First-principles data

[LDA] (100) V₇Si surface [I4/mmm], d_slab = 10.5 Å (remark: doubtful: it includes the strain energy of another functional's geometry): surface formation energy = 2.8 J m-2
[r2SCAN+SOC] Y3AuAl3Si2 [P-62m], (10-10) surface, 6.0 Å film: surface formation energy = 1.2 J m-2
[PBEsol] AgCu2PSe4 [I-42m], (100) surface, 5.7 Å film: surface formation energy = 0.4 J m-2
[r2SCAN] (101) V₃Mo₂Rh surface [P4/mmm], d_slab = 11.5 Å: surface formation energy = 2.9 J m-2
[r2SCAN] (100) Ag₂HgGeTe₄ surface [I-42m], d_slab = 6.3 Å: surface formation energy = 0.3 J m-2
[HSE06] (100) Ti₂RuSi₂ surface [P4/mbm], d_slab = 6.1 Å (remark: doubtful: it includes the strain energy of another functional's geometry): surface formation energy = 2.6 J m-2
[PBEsol] (10-10) PdNiGe surface [P-62m], d_slab = 21.5 Å: surface formation energy = 1.8 J m-2
[vdW-DF-C09] (110) Sc₃Ru₂Cu surface [P4/mmm], d_slab = 9.1 Å (remark: doubtful: it includes the strain energy of another functional's geometry): surface formation energy = 2.2 J m-2